Computed values

crystal	symmetry	case	functional	remark	result
Al8Mo3	C2/m	0.2 at.% excess Al, monoclinic angle β = 101°	RPBE + dilute-defect thermodynamics	the same calculation in r2SCAN missed its lab check on diffusion in compounds; a lower path may exist	effective activation energy for Mo vacancy-mediated diffusion along the a axis at 300 °C (formation + migration) 4.30 eV; apparent a-axis diffusion activation energy at 300 °C, Al antisite–vacancy complex mechanism, formation plus migration 5.09 eV; apparent a-axis diffusion activation energy at 300 °C, Mo antisite–vacancy complex mechanism, formation plus migration 7.03 eV; effective activation energy for divacancy-mediated diffusion along the a axis at 300 °C (formation + migration) 5.42 eV; Q_eff (E_f + Em) for diffusion via Mo interstitials, ∥ a, 300 °C 7.20 eV
low-density amorphous InGaZnO4 (5.24 g/cm³)	-	H atom (neighbours Ga at 1.59 Å (which has 3 O), Zn at 1.89 Å (3 O); nearest O at 2.68 and 2.70 Å) at an O vacancy holding two H (charge 0; as two H on metals; the missing O was bonded to 2 Ga and 2 Zn; nearest metals Ga at 1.8 Å, Zn at 2.1 Å, Ga at 2.7 Å, Zn at 2.7 Å and Zn at 3.6 Å)	HSE06 on r2SCAN geometries	such values missed their lab check, which had only other elements; a learned potential made the glass; includes a lasting rearrangement of the glass	C_Q (e²qQ/h) of ²H 0.073 MHz; quadrupolar asymmetry parameter ηQ 0.27
amorphous Si4O5N2	-	reaction Si-N + NH3 → Si-NH2 + H-N of one molecule with one Si-N bond, at one 1.71 Å bond picked as typical, with the attacked Si bonded to 1 O and 3 N, and the leaving N to 3 Si at angles of 113° and 119° to the bond	rev-vdW-DF2 on r2SCAN+rVV10 geometries	not checked against measurements; a learned potential made the glass; other bonds change too	energy of the molecular precursor state relative to the gas-phase molecule plus the empty glass -0.49 eV
gaseous GeMe2I⁺	-	cation of: iododimethylgermanium	ωB97M-V//ωB97X-D3(BJ)	-	multiplicity of the electronic ground state 1
α-cristobalite SiO2(101) with 4.9 single silanols per nm²	-	etch step (*CH2)SiF2(CH3) + HCl(g) → *CH3 + SiClF2(CH3)(g) (HCl breaking the last Si-C back bond), 1.63 nm² cell	transition-state theory on HSE06-D3(BJ)//r2SCAN+rVV10 with a CCSD(T) cluster correction	r2SCAN+rVV10 missed its lab check on barriers	common logarithm of the rate in s⁻¹ per empty site for crossing the barrier from the gas at 1 Torr and 25 °C -25.9; common logarithm of the rate in s⁻¹ per empty site for crossing the barrier from the gas at 1 Torr and 250 °C -13.7; common logarithm of the rate in s⁻¹ per empty site for crossing the barrier from the gas at 1 Torr and 600 °C -7.2; log10 k (k in s⁻¹, reaction from the adsorbed state, 25 °C) -23.1; log10 k (k in s⁻¹, reaction from the adsorbed state, 250 °C) -7.9; log10 k (k in s⁻¹, reaction from the adsorbed state, 600 °C) 0.1
BN (boron nitride)	F-43m	nitrogen–boron divacancy, defect charge of -2	r2SCAN meta-GGA	such values missed their lab check, which had only other elements	initial-state B 1s core-level shift (CLS) in binding energy vs. pristine bulk, mean over 3 atoms 2.0 Å from the defect centre -0.73 eV; initial-state B 1s core-level shift (CLS) in binding energy vs. pristine bulk, mean over 6 atoms 2.6 Å from the defect centre -1.76 eV; initial-state B 1s core-level shift (CLS) in binding energy vs. pristine bulk, mean over 3 atoms 3.2 Å from the defect centre -1.81 eV
CH2CO* → CH2* + CO* step on Si-terminated RhSi(011), MnP prototype, with b < a < c	-	-	optB88-vdW//rev-vdW-DF2	not checked against measurements	reaction energy relative to isolated adsorbed species, without coadsorbate interactions 0.16 eV
H interstitial near the Al2O3/Al0.25Ga0.75N(0001) interface	-	5.0 Å into the Al0.25Ga0.75N from interface 2, the N face, (000-1), of Al0.25Ga0.75N against Al2O3, bonded to 1 Ga + 1 N at charge +1, bonded to 1 Al + 2 Ga at charge -1	HISS	one site in one model; the same calculation in HSE06 missed its lab check	thermodynamic charge transition level ε(+1/-1) referenced to the Al0.25Ga0.75N valence band maximum 3.38 eV